1. La3Hf on amorphous HfSiO4: r²SCAN (remark: a learned potential made the glass) work function of the separated electrode 2.66 eV
2. Zr on InP(001): r²SCAN γ<sub>int</sub> -2.11 J/m2
3. hexagonal YSi<sub>2</sub>(11-20) on Bi<sub>2</sub>O<sub>2</sub>S(021): r²SCAN+rVV10 minimum atom–atom distance between film and substrate 2.15 Å, potential step due to the interface dipole 0.126 eV
4. Ni<sub>2</sub>Si(101) contact to AlP(110): r²SCAN+rVV10 with HSE06 band edges (remark: this method failed a lab check: a barrier's change between two metals on one substrate) barrier height Φ<sub>Bn</sub> 0.798 eV, barrier height Φ<sub>Bp</sub> 1.47 eV
5. TiAl(101) on Sc2O3(110) (bixbyite structure): r²SCAN+rVV10 metal–substrate distance 1.27 Å
6. Au(111) on Sb<sub>2</sub>Te(0001): r²SCAN+rVV10 interfacial work of separation 1.08 J/m2, minimum atom–atom distance between film and substrate 2.67 Å, contact potential difference 0.964 eV
7. Sc<sub>2</sub>O<sub>3</sub>(100) on Si<sub>2</sub>CN<sub>4</sub>(100): r²SCAN+rVV10 interfacial work of separation 1.59 J/m2, minimum atom–atom distance between film and substrate 1.60 Å, potential step due to the interface dipole -0.730 eV
8. Nb<sub>4</sub>V<sub>2</sub>Si<sub>5</sub> (Ibam, orthorhombic): r²SCAN ρ<sub>ph</sub>(300 K) along the best-conducting direction (r2SCAN) 58.33 micro-ohm cm, resistivity anisotropy ρ<sub>max</sub>/ρ<sub>min</sub> (r2SCAN) 2.57, ρ<sub>ph</sub>(77 K) from Ziman's formula with r2SCAN 9.13 micro-ohm cm, temperature coefficient of resistivity (TCR) due to electron-phonon scattering at 300 K, calculated with r2SCAN 0.389 % per K, electron transport lifetime τ<sub>tr</sub> at 300 K (Drude model, r2SCAN) 8.1 fs, r2SCAN plasma frequency 2.71 eV
9. BaMoO<sub>3</sub>(110) on cubic CdS(110): r²SCAN+rVV10 (remark: this method failed a lab check: work of separation) interfacial work of separation 1.28 J/m2
10. Fm-3m NdS(100) on I4/mmm Sr2TiO4(001): r²SCAN+rVV10 with HSE06 band edges (remark: this method failed a lab check: a barrier's change between two metals on one substrate; 4f levels left out) barrier height Φ<sub>Bn</sub> -0.0325 eV, barrier height Φ<sub>Bp</sub> 3.57 eV
11. Pm-3m HfRu(111) on R-3m Ca2AsI(0001): r²SCAN+rVV10 (remark: this method failed a lab check: work of separation) interfacial work of separation 1.02 J/m2
12. Re3Pt on amorphous ZrO2: r²SCAN (remark: a learned potential made the glass) work function of the separated electrode 4.73 eV, work of separation with slabs frozen at the interface geometry 2.34 J/m2
13. Mn3CoSi4 (R3): r²SCAN volume per atom 11.5 A^3/atom
14. Ga0.8125Al0.1875N/Ga0.25Al0.75N, coherently strained to (0001)-oriented Ga0.8125Al0.1875N: HSE06+SOC conduction band lineup (Ga0.25Al0.75N measured from Ga0.8125Al0.1875N) 0.697 eV, computed energy gap of Ga0.8125Al0.1875N 3.60 eV, computed energy gap of Ga0.25Al0.75N 4.64 eV
15. AlInAs<sub>2</sub>(112) [zincblende (110)] on WS<sub>2</sub>(0001): r²SCAN+rVV10 interfacial work of separation 0.244 J/m2, minimum atom–atom distance between film and substrate 3.29 Å, potential step due to the interface dipole -0.0252 eV
16. Cmc21 Zn2PN3(100) on Pbcn MgNb2O6(100): r²SCAN+rVV10 with HSE06 band edges valence band lineup (Zn<sub>2</sub>PN<sub>3</sub> measured from MgNb<sub>2</sub>O<sub>6</sub>) 2.31 eV, conduction band lineup (Zn<sub>2</sub>PN<sub>3</sub> measured from MgNb<sub>2</sub>O<sub>6</sub>) 1.34 eV
17. GaN channel with an a-Ti<sub>0.9</sub>Al<sub>0.1</sub>O<sub>1.95</sub> dielectric: dielectric-dependent PBE0 (remark: a learned potential made the glass) computed energy gap of the insulator 4.75 eV
18. Pa-3 CoS2(100) on R-3m NaInS2(10-14): r²SCAN+rVV10 (remark: this method failed a lab check: work of separation) interfacial work of separation 0.642 J/m2
19. PbS(100) on LaSF(001), fit 2: r²SCAN+rVV10 with HSE06 band edges valence band lineup (PbS measured from LaSF) 2.11 eV, conduction band lineup (PbS measured from LaSF) 0.200 eV
20. cubic K2PtCl6(111) on cubic HfO2(111): r²SCAN+rVV10 with HSE06 band edges valence band lineup (K<sub>2</sub>PtCl<sub>6</sub> measured from HfO<sub>2</sub>) -0.481 eV, conduction band lineup (K<sub>2</sub>PtCl<sub>6</sub> measured from HfO<sub>2</sub>) -2.99 eV
21. YNbO<sub>4</sub>(010) on YTaO<sub>4</sub>(010): r²SCAN+rVV10 interfacial work of separation 1.96 J/m2, minimum atom–atom distance between film and substrate 2.35 Å, potential step due to the interface dipole -0.156 eV
22. YNiSb(110) on YF<sub>3</sub>(010): r²SCAN+rVV10 with HSE06 band edges valence band lineup (YNiSb measured from YF<sub>3</sub>) 7.88 eV, conduction band lineup (YNiSb measured from YF<sub>3</sub>) -2.03 eV
23. I4/m Zr5Te4(110) on Im-3m W(100), fit 4: r²SCAN+rVV10 interfacial work of separation 2.61 J/m2, minimum atom–atom distance between film and substrate 2.73 Å, contact potential difference -0.730 eV
24. GaN channel with an a-Nd<sub>0.9</sub>Hf<sub>0.1</sub>O<sub>1.55</sub> dielectric: r²SCAN with hybrid band edges (remark: a learned potential made the glass; this method failed a lab check: barrier for electrons; 4f levels left out) conduction band lineup (Nd<sub>0.9</sub>Hf<sub>0.1</sub>O<sub>1.55</sub> measured from GaN) 1.78 eV